Computed values

At the r²SCAN level, Co substituting for Si at the Σ3 (112)[1-10] symmetric tilt grain boundary in fluorite CoSi2 (0.96 solute atoms per nm²) (remark: not checked against measurements) shows a minimum E$_{seg}$ with respect to an equivalent bulk CoSi$_2$ site (negative if bound) of -0.79 eV.